amorphous HfO₂ surface bearing 6.7 OH groups per nm², reaction O-H* + SiPh(OMe)3 → O-SiPh(OMe)2* + MeOH (SiPh(OMe)3 = trimethoxy(phenyl)silane), 1.19 nm² supercell / optB88-vdW//r²SCAN+rVV10 (remark: not checked against measurements; one patch of a glass that a learned potential made) / ΔE_rxn (separated reactants → adsorbed products): -1.40 eV / ΔE_rxn (separated reactants → separated products): -0.74 eV / energy cost of desorbing the volatile by-product: 0.67 eV
CH₃C(O)₂CC(CH₂)O* fragmentation step giving CH₃C(O)O* + CH₂C(C)O* on an Rh(211) slab / rev-vdW-DF2 (remark: not checked against measurements) / energy change of the surface reaction, each species adsorbed on its own: -1.38 eV
amorphous AlN network, reaction Al-N + HF → Al-F + H-N of one molecule with one Al-N bond, one reaction site selected for a low transition state, bond length 2.04 Å, 4 N on the attacked Al, 4 Al on the leaving N, angles to that bond at N of 87°, 114° and 116° / rev-vdW-DF2 on r²SCAN+rVV10 geometries (remark: the same calculation in r2SCAN+rVV10 missed its lab check on reaction energies; a learned potential made the glass; the search is unsure in glasses with a metal; the molecule falls apart with no barrier) / reaction energy relative to the gas-phase molecule and the pristine glass (negative = exothermic): -1.47 eV
AlH₂(N(CH₃)₃)(ads) → AlH₂(ads) + N(CH₃)₃(ads) on Al₃Sc(111) (Al/Sc-terminated) / RPBE//rev-vdW-DF2 (remark: this method puts whole depositions too far uphill) / energy change of the surface reaction, each species adsorbed on its own: 0.19 eV
borophosphosilicate glass with three B and two P to 14 Si (modelled as Si28B6P4O75), reaction P=O + NH3 → P(NH2)-OH of one molecule with one P=O bond, at one 1.45 Å bond picked as typical, with the attacked P bonded to O at 1.45, O at 1.56, O at 1.57 and O at 1.58 Å, and the double bond's O to 1 P / rev-vdW-DF2 on r²SCAN+rVV10 geometries (remark: the same calculation in r2SCAN+rVV10 missed its lab check on reaction energies; the glass is a bond-switching model) / reaction energy relative to the gas-phase molecule and the pristine glass (negative = exothermic): 0.64 eV
Ni(CO)₂* dissociation to Ni(CO)* and CO* on the mixed Ni/Si termination of NiSi(010) (b < a < c setting) / RPBE//rev-vdW-DF2 (remark: this method puts whole depositions too far uphill) / energy change of the surface reaction, each species adsorbed on its own: -0.29 eV
the reaction Ti(CH3CH(CH3)O)2* + H* → Ti(CH3CH(CH3)O)* + CH3CH(CH3)OH* on N/Ti-terminated TiN(100) / optB88-vdW//rev-vdW-DF2 (remark: this method puts whole depositions too far uphill) / energy change of the surface reaction, each species adsorbed on its own: 2.21 eV
amorphous Ta₂O₅ surface bearing 4.7 OH groups per nm², reaction [C4H9S]* + Ru(tmm)(CO)3 → [C4H9S]Ru(tmm)(CO)2* + CO (Ru(tmm)(CO)3 = tricarbonyl(trimethylenemethane)ruthenium) at a full inhibitor layer of butanethiol (bound by BuSH + OH* → C4H9S* + H2O; 3.1 per nm²), 1.27 nm² supercell / HSE06-D3(BJ)//r²SCAN+rVV10 (remark: not checked against measurements; one patch of a glass that a learned potential made; the slab has a lower form) / ΔE_rxn (separated reactants → adsorbed products): 0.77 eV / ΔE_rxn (separated reactants → separated products): 0.88 eV
loss of one H atom from adsorbed RuHF₄ to the Ru(0001) surface, leaving RuF₄* and H* / optB88-vdW//rev-vdW-DF2 (remark: this method puts whole depositions too far uphill) / energy change of the surface reaction, each species adsorbed on its own: -0.43 eV
the reaction SiF2CH3* → SiFCH3* + F* on W(110) / r²SCAN+rVV10//rev-vdW-DF2 (remark: not checked against measurements) / energy change of the surface reaction, each species adsorbed on its own: 0.16 eV
dissociation of H from adsorbed SiH₃OC(CH₃)(CHC(CH₃)(O)), leaving SiH₂OC(CH₃)(CHC(CH₃)(O))* with H* also adsorbed, at Ni(111) / optB88-vdW//rev-vdW-DF2 (remark: not checked against measurements; a lower, chelated state may have been missed) / energy change of the surface reaction, each species adsorbed on its own: -2.02 eV
surface reaction MoI₂(ads) + H(ads) → MoI(ads) + HI(ads) on Mo(321) / RPBE//rev-vdW-DF2 (remark: this method puts whole depositions too far uphill) / energy change of the surface reaction, each species adsorbed on its own: 2.45 eV